Calculated properties

Within DFT (r2SCAN), K₂SnMg₂Te₄ [C2/m] (remark: without LO-TO splitting) is found to have a highest optical phonon frequency at Γ of 296 1/cm.
Pb₃SnSe₃Te [R3m] was studied in r2SCAN+rVV10, where its orientationally averaged effective hole mass (harmonic average) equals 0.100 m0.
BeZnGe₂N₄ [I-4] was studied in PET-OMat-S (machine-learned potential), where its ΔHf equals -0.4 eV/atom.
Within DFT (r2SCAN), CsKBiF₆ [P3m1] is found to have a ΔHf of -2.6 eV/atom.